Simulation summary

At the rev-vdW-DF2//r2SCAN+rVV10 level, initially bare β-Si3N4(10-10), after adsorbing 9.1 Cl per nm² (1.32 nm² cell) (remark: a rebuilt layer, which a real surface needn't reach) shows a shift of the vacuum level from the unmodified surface, relative to the potential deep in the slab of -0.03 eV.
According to r2SCAN, P-doped 4H-SiC (P6₃mc, 1.0×10²¹ cm⁻³, 2.08% of Si sites substituted) (periodic array of neutral dopants, site beside 4 C (quasi-cubic), at the undoped r2SCAN lattice, site symmetry 3m, no spin-orbit coupling) (remark: not checked against measurements; another form is close in energy, and other methods may prefer it) has a doping-induced energy shift of the bottom level of the split CB edge manifold of -0.083 eV, a Bloch spectral weight of the lowest-lying level of the split CB edge of 33 %, a shift with doping of the next-to-lowest level of the split conduction band minimum (CBM) of -0.037 eV and a spectral weight of the first excited sublevel of the split conduction band minimum (CBM) of 62 %.
According to r2SCAN+rVV10, the band of the in-plane vibration of H bonded to three Co (the 4th highest in wavenumber of 4 such; 6 modes per cell) on Co(0001), with a full layer of H in fcc hollows (0.8 nm² cell) (remark: such values missed their lab check in r2SCAN+rVV10) has a harmonic wavenumber of the lowest mode in the band of 922 cm-1 and a maximum harmonic wavenumber among the band's modes of 936 cm-1.
According to LC-ωPBE-D3(BJ)/SMD//B3LYP-D4, the aqueous cleavage of the Si-O bond of Si(OH)-O at a corner of the cube Si8O12, whose other corners bear H (a cluster model of SiO2) by water (3 further explicit waters, in pure water, associative path) (remark: this method missed its lab check; the change with temperature is unreliable) has a log10 of the pseudo-first-order Eyring rate constant per bond in s⁻¹ at 80 °C in pure water of -2.9 and a log10 of the pseudo-first-order Eyring rate constant per bond in s⁻¹ at 160 °C in pure water of -1.7.
At the HSE06 ΔSCF on r2SCAN+rVV10 geometries level, a C atom (in C2H5Zn; bonded to 3 H and C) of reacted ZnEt2 (split into C2H5Zn (on As) and C2H5 (on Ga)) on bare, unpassivated (110) GaAs (coverage 0.74 per nm²) (remark: not checked against measurements; other products may be lower) shows a core-level C 1s binding-energy shift (relative to C bonded to 3 H and C in gaseous ZnEt2) of -1.07 eV.
At the r2SCAN level, an O atom (bonded to 1 In and 2 Ga; 2.88 Å from the defect) at an O vacancy (charge +2; the missing O was bonded to 1 In, 1 Ga and 1 Zn; nearest metals Zn at 1.7 Å, Ga at 2.0 Å, In at 2.3 Å, Ga at 2.6 Å and Ga at 2.8 Å) in amorphous In-Ga-Zn oxide (In:Ga:Zn = 1:3:2) (remark: such values missed their lab check; a learned potential made the glass) shows an electric quadrupole coupling constant C_Q of the O-17 nucleus of 4.34 MHz and a ηQ of 0.71.
At the optB88-vdW//rev-vdW-DF2 level, F/Mo(321) adlayer system with atomic F (1.11 nm² cell) shows an E_f per adsorbate at 17.1 nm⁻² (average, referenced to F2(g)) of -3.87 eV and an E_f per adsorbate at 18.0 nm⁻² (average, referenced to F2(g)) of -3.80 eV.
According to ωB97M-V/SMD//B3LYP-D4, the aqueous cleavage of the Si-Cl bond of Si(OSiH3)3-Cl (a cluster model of SiO2 with leftover Cl) by acid hydrolysis with H3O⁺ (3 further explicit waters, etchant at 1 mol/L, associative path) (remark: this method missed its lab check; probably too high, as the hydronium must stay beside the bond) has an electronic energy of the pre-reaction complex with respect to the separated reactants of -29.4 kJ/mol, an electronic energy of the first saddle point (Si–O bond formation) measured from the separated reactants of -3.5 kJ/mol, an electronic energy of INT (adduct) relative to infinitely separated reactants of -13.0 kJ/mol, a ΔE(TS2, Si–Cl cleavage + H transfer) vs. separated reactants of -9.8 kJ/mol and an electronic energy of the post-reactive complex measured from the reactants at infinite separation of -39.1 kJ/mol.
According to PBE0-D3(BJ) on r2SCAN+rVV10 geometries, the reaction Si-O + HF → Si-F + H-O of one molecule with one Si-O bond in amorphous SiO2 of ordinary density, built by bond switching (at one 1.64 Å bond picked for a low transition state, with the attacked Si bonded to 4 O, and the leaving O to 2 Si at an angle of 129° to the bond) (remark: the glass is a bond-switching model) has a calculated supercell bandgap at the Γ point prior to insertion of the molecule of 8.31 eV, a calculated Γ-point electronic gap of the cell in the initial state (molecule in place, not yet reacted) of 8.31 eV and a calculated zone-center band gap of the reacted supercell of 8.31 eV.
At the CCSD(T) with measured sublimation enthalpies and rev-vdW-DF2's formation energy of the solid level, the reaction RuH2(PF3)4(g) + 3/2 [Al(CH3)2Cl]2(g) + 1/2 H2(g) → RuAl(s) + 2 Al(CH3)3(g) + 4 PF3(g) + 3 HCl(g) shows an enthalpy of reaction at 298 K of 6.69 eV.
At the RPBE//r2SCAN+rVV10 level, the reaction Li* + F* + CO(g) → Li vacancy + LiF(CO)(g) at a top Li atom (originally bonded to 5 F) on (100) LiF (1.18 nm² cell) (remark: not checked against measurements) shows an overall reaction energy, normalized per atom removed of 2.95 eV.
According to r2SCAN+rVV10, a rearranged form of bare β-Ga2O3(010), after adsorbing 10.2 HF per nm² (1.37 nm² cell) (remark: a rebuilt layer, which a real surface needn't reach) has an E_VBM − E_vac for the upper half of the slab of -8.22 eV and an E_CBM − E_vac for the slab's top half of -3.76 eV.
At the ωB97M-V//ωB97X-D3(BJ) level, gaseous HfH2⁻ (anion of: hafnium dihydride) shows a ground state multiplicity M of 2.
At the transition-state theory on optB88-vdW//r2SCAN+rVV10 level, tricarbonyl(trimethylenemethane)ruthenium adsorbed on TiN(111) slab with F adatoms filling all the positions that would continue the N sublattice (0.93 nm² cell) (remark: not checked against measurements) shows a log10 of the first-order rate constant for molecular desorption in s⁻¹ at 150 °C of 12.3.
According to rev-vdW-DF2//r2SCAN+rVV10, the reaction O-H* + Hf(NO3)4 → O-Hf(NO3)3* + HNO3 on amorphous Ta2O5 with 4.7 OH/nm² (1.27 nm² cell) (remark: not checked against measurements; one patch of a glass that a learned potential made; the slab has a lower form) has an adsorbed-product state energy with respect to the isolated reactants of -0.89 eV, an overall energy change of reaction from isolated reactants to isolated products of -0.75 eV and an energy cost of desorbing the volatile by-product of 0.14 eV.
At the r2SCAN on HSE06 geometries level, the vacancy–In complex (V_Zn–In_Zn) in zincite (zinc oxide) (charge +1, spin 1, about Cs symmetry) shows a spin population summed over all In atoms of 0.00 electrons, a spin population summed over all O atoms of 1.83 electrons and a spin population summed over all Zn atoms of 0.17 electrons.
According to harmonic transition-state theory on optB88-vdW//rev-vdW-DF2, the reaction H2* + F* → HF* + H* on Ru/Si-terminated CsCl-type RuSi(110) (remark: the same calculation in rev-vdW-DF2 missed its lab check on barriers) has a log10 of the forward rate constant in s⁻¹ at 200 °C, per site at unit coverages of 1.6, a log10 of the forward rate constant in s⁻¹ at 300 °C, per site at unit coverages of 3.5, a log10 of the forward rate constant in s⁻¹ at 400 °C, per site at unit coverages of 4.9 and a lg(k_rev/s⁻¹) at 300 °C, site-normalised, unit coverages of 9.4.
According to CCSD(T)//ωB97X-D3(BJ), gaseous B(SiH3) (name: (silyl)boron) (remark: not checked against measurements; spin-contaminated) has an anion VDE of 1.10 eV.
At the ωB97X-D3(BJ) level, gaseous HfCp2Cl (name: chlorobis(cyclopentadienyl)hafnium) shows a charge on the Hf atom from Hirshfeld population analysis (HPA) of 0.39 e, a net Hirshfeld charge per cyclopentadienyl (Cp) ligand of -0.05 e, a charge on the Cl atom from Hirshfeld population analysis (HPA) of -0.29 e, a Hf Hirshfeld spin population of 0.73, a Hirshfeld spin population on each cyclopentadienyl ligand of 0.13 and a Cl Hirshfeld spin population of 0.01.
According to r2SCAN+rVV10, Sc+Ta co-substituted ZrO2 with the tetragonal P42/nmc structure (cation-site fractions: 6.25% Sc, 6.25% Ta) (stress-free, one quasi-random Zr28Sc2Ta2O64 cell) has a mean Born effective charge on Sc atoms of 4.07 e, a mean Born effective charge on Zr atoms of 5.45 e, a mean Born effective charge on Ta atoms of 6.29 e and a mean Born effective charge on O atoms of -2.71 e.
At the LDA level, Hf0.5Zr0.5O2 in the polar orthorhombic Pca2_1 structure with Al replacing 12.5% and Ge replacing 6.25% of the cations, charge-balanced by vacancies on 3.12% of the O sites (stress-free, one quasi-random Hf13Zr13Al4Ge2O62 cell, uniform polarization reversal with the polar and spacer layers swapping roles) (remark: not checked against measurements; the polar phase is strongly distorted) shows an energy difference between the reversed and initial states at fixed dopant positions of -29.4 meV per formula unit and a half the switched polarization along c of 38.1 μC/cm².
At the HSE06 on r2SCAN+rVV10 geometries level, a freestanding HfO2 membrane with (100) faces and 6 cation layers, derived from the antipolar orthorhombic Pbca polymorph (indexed on a 10.0 × 5.2 × 5.0 Å cell, with 2 H2O taken up on each face per 26 Å² cell) (remark: this method missed its lab check; sensitive to the arrangement of H; the k-mesh can miss a band edge) shows a mean bulk-based ionization potential (IP) of the top and bottom surfaces of 8.18 eV.
According to r2SCAN+rVV10, the reaction Mg(C5H5)2(g) + H* → MgC5H5* + C5H6(g) (exchange with a surface group; the molecule's C atom bonds to the surface group's H atom, and the rest of the molecule stays on the surface) at a surface Al atom on H/AlN(0001) (H on three top atoms in four, 1.00 nm² cell) (remark: not checked against measurements; the product isn't quite the equation's) has an Eb,rev referenced to the adsorbed products of 2.54 eV.
At the ωB97M-V//ωB97X-D3(BJ) level, the vapor-phase conversion of TaBr5 and CH3 into TaBr4 and CH3Br by an abstraction mechanism (remark: this method missed its lab check on transition metals' reaction enthalpies; strong spin-orbit coupling is left out) shows a ΔrH(298 K) of -40.5 kJ/mol, a Gibbs free energy of reaction at 100 °C and 1 bar of -48.2 kJ/mol, a Gibbs free energy of reaction at 200 °C and 1 bar of -49.6 kJ/mol, a Gibbs free energy of reaction at 300 °C and 1 bar of -50.6 kJ/mol and a Gibbs free energy of reaction at 400 °C and 1 bar of -51.5 kJ/mol.